First-principles data

1. cubic Al2Y intermetallic [Fd-3m, cubic], vacancy–N defect pair (Va_{Al}–N_{i}): RPBE + defect scattering theory (remark: not checked against measurements) residual resistivity per atomic percent in the dilute limit 54.9 μΩ cm per at.%
2. cubic Ta [Im-3m, cubic], vacancy–N defect pair (Va_{Ta}–N_{i}): PBEsol + defect scattering theory residual resistivity per atomic percent in the dilute limit 8.34 μΩ cm per at.%
3. tetragonal lanthanum silicide (LaSi2) [I4_1/amd, tetragonal], vacancy–N defect pair (Va_{Si}–N_{i}), in a hole beside the vacant site: r²SCAN + defect scattering theory (remark: not checked against measurements) average residual resistivity per at.% over crystal directions, dilute limit 30.8 μΩ cm per at.%, a-axis residual resistivity per atomic percent in the dilute limit 30.5 μΩ cm per at.%, specific residual resistivity along the c axis (dilute limit) 31.4 μΩ cm per at.%
4. monoclinic CuAl intermetallic [C2/m, monoclinic], N substituting for Cu in an off-center position, Cu(4i) site with d_NN = 2.38 Å (to Al), cell angle β = 125°: RPBE + defect scattering theory (remark: not checked against measurements; another form may be the real one; another form has nearly the same energy) average residual resistivity per at.% over crystal directions, dilute limit 19.0 μΩ cm per at.%